{"compound": "isolated chlorine adatom on an unsupported 2H-MoSe₂ monolayer", "method": "rev-vdW-DF2", "favoured charge state q for E_F in the middle of the gap [e]": -1}
{"compound": "extra Cl atom on the surface of free-standing puckered monolayer GeS", "method": "r²SCAN+rVV10", "favoured charge state q for E_F in the middle of the gap [e]": -1}
{"compound": "substitutional niobium on the tungsten sublattice of a suspended 2H-WS₂ monolayer at 2% compressive biaxial strain", "method": "HSE06", "favoured charge state q for E_F in the middle of the gap [e]": -1, "highest thermodynamically stable charge state [e]": 0.00, "lowest stable charge state [e]": -1}
{"compound": "substitutional Ru on the Pt site in freestanding 1T-PtSe₂ monolayer", "method": "rev-vdW-DF2", "favoured charge state q for E_F in the middle of the gap [e]": 0.00}
{"compound": "Te_P in single-layer phosphorene without substrate", "method": "r²SCAN+rVV10", "favoured charge state q for E_F in the middle of the gap [e]": 0.00}
{"compound": "an adatom of Na on free-standing monolayer 2H-MoTe2", "method": "r²SCAN+rVV10", "favoured charge state q for E_F in the middle of the gap [e]": 1}
{"compound": "Cl on Te's site in free-standing monolayer 2H-WTe2", "method": "HSE06", "favoured charge state q for E_F in the middle of the gap [e]": 1, "highest thermodynamically stable charge state [e]": 1, "lowest stable charge state [e]": -1}
{"compound": "an adatom of Ti on free-standing monolayer 1T-PtS2", "method": "HSE06", "favoured charge state q for E_F in the middle of the gap [e]": 0.00, "highest thermodynamically stable charge state [e]": 2, "lowest stable charge state [e]": -1}